Within PBEsol, Re at a substitutional site in Pt in Fm$\bar{3}$m (remark: this method missed its lab check) is found to have a defect relaxation volume of -0.9 Å3, a formation energy sensitivity to equibiaxial tensile strain in the (111) plane, ∂E$_{form}$/∂ε of 13 meV/% and a dE_f/dε (uniaxial stress ∥ [100], tensile ε > 0) of 3 meV/%.
Within HSE06-D3(BJ)//r2SCAN+rVV10, the etch step (*Ge)(*GeH)(*Si)Si(OH) + H2O(g) + H2O(g) → (*GeH)(*Si)Si(OH)2 + *GeH + H2O(g) (H2O breaking the Si-Ge back bond, with a second H2O as the proton's relay) on Si$_{0.5}$Ge$_{0.5}$(100)(2×1) with two H per dimer (one on each atom) (1.22 nm² surface cell, reaction at Si breaking its 2.40 Å bond, initial-state bond distances 1.66 Å (O), 2.36 Å (Si), 2.40 Å (Ge) and 2.47 Å (Ge)) (remark: r2SCAN+rVV10 missed its lab check on barriers; one random arrangement of the alloy) is found to have an intrinsic activation barrier (referenced to the adsorbed reactants) of 1.68 eV, a ΔE‡ measured from the separated reactants of 0.78 eV and a reverse activation energy relative to the adsorbed products of 1.22 eV.
An O atom (bonded to C) of intact adsorbed CO on a-Al$_{2}$O$_{3}$ with F coverage of 7.2 nm⁻² (coverage 0.90 × 10¹⁴ cm⁻²) was studied in r2SCAN+rVV10 (remark: one small patch, and a learned potential made the glass; the surface is metastable, as it has a lower form), where its d_O-C equals 1.12 Å and its vertical distance above the highest heavy atom of the adsorbate-free surface equals 1.4 Å.
A Cl atom (in BCl2; bonded to B) of reacted BCl3 (split into BCl2 (on Co and Si) and Cl (on Co and Si)) on pristine CoSi$_{2}$(111) terminated by a complete Si–Co–Si triple layer (coverage 0.91 × 10¹⁴ cm⁻²) was studied in PBEsol ΔSCF on r2SCAN+rVV10 geometries (remark: its lab check passed, but had no case like this; other products may be lower), where its BE(Cl 2p3/2) relative to the Fermi edge with single-line experimental calibration equals 199.07 eV.